Calculated properties

| Crystal | Symmetry | Case | Method | DOS near EF (about ±0.2 eV) [states/eV per atom] |
|---|---|---|---|---|
| LuHCl | R-3m, rhombohedral | two-dimensional (2D) nanosheet, 2-layer-thick film | LDA (VWN) | 0.145 |
| HfIrAl2 | Cmcm | (010) surface, 4.8 Å film | rev-vdW-DF2 | 0.968 |